We ran PET-OMat-S (machine-learned potential) on AgScSe4Sn2 (space group P1) and found that its mean atomic volume is 25.3 Å³/atom.